{"formula": "W at the coincidence interface of Ir(111) with Al-terminated α-Al2O3(0001)", "case": "most stable site, one solute atom per 0.77 nm², matched at 3:1 surface cells, rotated by 30°, Al2O3 strained by -1.1% and -1.1%", "xc": "r2SCAN", "remark": "an idealized interface, with no sites tried inside the Al2O3", "nearest Ir neighbour distance from the W solute [angstrom]": 2.65, "Bader partial charge of the W impurity atom [e]": 1.42, "site volume of the W solute from Voronoi tessellation [Å3]": 13.8}